{"compound": "Sr₂CoTeO₆", "space_group": "P2₁/c", "method": "r2SCAN+U", "dE_g/dP [meV/GPa]": 18.3, "calculated derivative of the band gap with respect to ln V [eV]": -2.55, "calculated direct band gap deformation potential ∂Eg,dir/∂ln V [eV]": -2.55, "volume dependence of the magnetic moment, ∂ln m/∂ln V": 0.04, "K [GPa]": 139}